| crystal | symmetry | case | theory | remark | result | measured |
|---|---|---|---|---|---|---|
| ordered Ga$_{0.5}$In$_{0.25}$Al$_{0.25}$Sb | P3m1, trigonal | - | PBE+D3 | without LO-TO splitting | highest phonon wavenumber at q = 0 (without LO–TO splitting) 316 cm⁻¹ | - |
| 10H-carborundum | P3m1, trigonal | pressurized to 10 GPa | r2SCAN | - | relative volume variation -3.985 % | - |
| α-trisilicon tetranitride | - | -2.4% axial strain in the [0001] direction | PET-OMat-S+D3(BJ) (machine-learned potential) | - | strain energy 7.516 meV/atom; uniaxial normal stress (compression negative) -9.581 GPa | - |
| hcp nickel | - | - | r2SCAN | - | computed energy gap 0.00 eV | Ni (phase not stated): band gap 0 eV (a metal, no gap) |
| ordered Hf$_{0.25}$Zr$_{0.75}$Se$_2$ | P4/mmm, tetragonal | - | MACE-MPA-0 (machine-learned potential) | - | mean atomic volume 23.7 Å3/atom | - |
| PtCo$_6$Fe | P4/mmm, tetragonal | (110) plane strained biaxially by -0.75% | PBEsol | - | mean atomic volume 11.2 Å3/atom | - |
| SnGe$_2$Te$_3$ | P$\bar{3}$m1, trigonal | (0001) plane strained biaxially by +2% | r2SCAN | - | strain energy 6.122 meV/atom; average of the two in-plane principal stresses (tension taken as positive) 1.698 GPa | - |
| Ta5NbSb2 | P-4m2 | +2% biaxial strain in the (001) plane | r2SCAN | - | mean atomic volume 18.9 Å3/atom | - |